Compound  Space group  Case  Functional  Remark  Result  observed
Pt$_2$VTeSe$_5$  Cm  -  optPBE-vdW  doubtful: it relaxed to a cell whose proportions differ from the given one's by over 8%  ΔE$_f$ -0.40 eV atom⁻¹  -
CaMgAg$_3$AuIn$_2$  R$\bar{3}$m  -  DFT (PBEsol)  -  cell volume per atom 19.7 A^3/atom  -
VPtSe2Te2  Cm  up-up-down magnetic order  DFT-LDA  -  maximum local spin moment 0.521 Bohr magnetons; mean density of states in a window of roughly ±0.4 eV centred on E$_F$ 0.613 states/eV per atom; spin polarisation in the vicinity of the Fermi level 12.84 %  -
Sc$_3$Ga$_2$Al$_2$N$_7$  R3m  -1.2% uniaxial strain along [11-20]  r2SCAN meta-GGA  -  computed smallest direct gap 1.604 eV  -
WC-type MoC  -  -  HSE06 hybrid DFT  -  ΔE$_f$ -0.18 eV atom⁻¹  formation enthalpy -8.4 kJ/mol (simple hexagonal, 298 K)
ordered AlAs$_{0.75}$Sb$_{0.25}$  R3m  +1% uniaxial strain along [0001]  HSEsol  -  electron effective mass m* 0.31 m₀  -
Ag$_2$GaO$_4$  I4$_1$/a  -  r2SCAN meta-GGA  doubtful: the average over energy may be far from the value at the Fermi level itself, and can even change the other way  mean density of states in a window of roughly ±0.4 eV centred on E$_F$ 0.497 states/eV per atom  -
CrPd$_2$O$_6$  C2/m  spins ferromagnetic  rev-vdW-DF2  -  cell volume per atom 11.4 A^3/atom  -
Cs2LiSbCl6  Fm-3m  -  DFT (PBEsol)  -  Hill shear modulus 12.39 GPa; Hill-averaged Young's modulus 31.62 GPa; elastic modulus C$_{11}$ 39.42 GPa; elastic modulus C$_{12}$ 15.49 GPa; elastic modulus C$_{44}$ 12.69 GPa  -
AlB2-type CrB2  P6/mmm  -1.5% biaxial strain in the (0001) plane  DFT (PBEsol)  without LO-TO splitting  highest Γ-point phonon frequency 1001 1/cm  -
YGaN$_2$  P3m1  -  DFT (PBEsol)  -  m$_h$* (harmonic average over directions) 2.060 m₀; Hill shear modulus 38.89 GPa; Hill-averaged Young's modulus 106.3 GPa; elastic modulus C$_{11}$ 196.8 GPa; elastic modulus C$_{12}$ 86.69 GPa  -
KAuTeSe2  C2/c  -  r2SCAN meta-GGA  -  Debye temperature from elastic constants 99.35 K  -
MoPt5Cu4  P4/mmm  +1% biaxial strain in the (001) plane  r2SCAN meta-GGA  -  unit-cell parameter a 2.793 angstrom; lattice constant c 17.82 angstrom; theoretical density 15.83 g/cm3; mean nearest-neighbor separation 2.646 angstrom; minimum first-shell distance around Mo 2.738 angstrom; longest Mo–X distance (X = first-shell neighbor) 2.793 angstrom  -
HfZrPt$_{12}$In$_2$  I4/mmm  +3% biaxial strain in the (110) plane  HSE12s  -  computed energy band gap 0.00 eV  -
CrV2MoO6  R3  -1.6% biaxial strain in the (0001) plane  DFT (PBEsol)  -  total magnetic moment per atom 0.06 μB/atom  -
TiWCoCu  Pm  -  DFT (PBEsol)  -  ΔE$_f$ 0.00 eV atom⁻¹  -
Rb3NiO2  P42/mnm  +0.75% uniaxial strain along [110]  r2SCAN meta-GGA  -  average transverse strain -0.238 %  -
Cu$_3$Tl$_2$SeS  R3m  -  DFT (PBEsol)  without LO-TO splitting  highest Γ-point phonon frequency 365 1/cm  -
Ag$_2$CuSbTe$_4$  I$\bar{4}$  -  LAK  -  mean density of states in a window of roughly ±0.2 eV centred on E$_F$ 0.120 states/eV per atom  -
Hf5Pd3  P4/mmm  -  BEEF-vdW  -  mean density of states in a window of roughly ±0.2 eV centred on E$_F$ 0.884 states/eV per atom  -
PbGe3  P-4m2  -1% biaxial strain in the (110) plane  BLYP  -  mean density of states in a window of roughly ±0.2 eV centred on E$_F$ 0.186 states/eV per atom; avg. Fermi velocity v$_F$ 5.720 10⁵ m/s; energy relative to the unstrained structure 1.044 meV/atom; mean in-plane stress (negative in compression) -0.612 GPa  -
SrCuSeF  P4/nmm  -  DFT (PBEsol)  without LO-TO splitting  highest Γ-point phonon frequency 302 1/cm  -
KNbO3  Amm2  at 5 GPa  DFT (PBEsol)  -  electron effective mass m* 0.43 m₀  -
Mn$_2$N  P$\bar{3}$1m  -  DFT (PBEsol)  -  elastic modulus C$_{13}$ 170.3 GPa; elastic modulus C$_{33}$ 383.5 GPa; elastic modulus C$_{44}$ 137.0 GPa; maximum local spin moment 1.654 Bohr magnetons; VRH Poisson's ratio 0.288; isotropic aggregate V$_P$ 7.090 km/s  Mn2N (orthorhombic, Pbcn): ordered moment 1.6 μB (for Mn, 120 K)
MnSnS$_4$  P2/m  spins alternating (010) planes  BEEF-vdW  -  total magnetic moment per atom 0.00 μB/atom  -
NbSi$_2$O$_6$  P$\bar{3}$1m  +0.75% uniaxial strain along [0001]  SCAN+rVV10  -  cell volume per atom 9.1 A^3/atom  -
ordered Hf$_{0.75}$Zr$_{0.25}$Se$_2$  R$\bar{3}$m  -  DFT (PBEsol)  doubtful: it includes the strain energy of another functional's geometry  ΔE$_f$ -1.32 eV atom⁻¹  -
A15 Cr$_3$Ge  -  -1% uniaxial strain along [111]  PBEsol+DMFT  -  largest lasting magnetic moment of any d shell in the paramagnetic regime 0.170 Bohr magnetons; largest instantaneous d-shell moment m$_{inst}$ 1.953 Bohr magnetons; m*/m$_{band}$ 1.281  -
La$_4$Ni$_6$Au$_2$SiGe$_7$  I$\bar{4}$2m  -  r2SCAN meta-GGA  -  mean density of states in a window of roughly ±0.4 eV centred on E$_F$ 0.530 states/eV per atom; Hill shear modulus 56.23 GPa; Hill-averaged Young's modulus 145.7 GPa; elastic modulus C$_{11}$ 166.0 GPa; elastic modulus C$_{12}$ 90.44 GPa; elastic modulus C$_{13}$ 93.13 GPa  -
CSe$_2$  Pbcn  at 4 GPa  DFT-LDA  -  computed energy band gap 1.05 eV  -
Bi$_6$Se$_4$S$_2$Te$_3$  P$\bar{1}$  -  GFN1-xTB (tight binding)  -  relative energy E$_{rel}$ (reference: Cm ordering) 0.774 meV/atom  -
Pb$_5$CdSe$_3$Te$_3$  P3m1  -4.5% biaxial strain in the (11-20) plane  r2SCAN meta-GGA  doubtful: two programs disagree under PBEsol  energy relative to the unstrained structure 33.05 meV/atom  -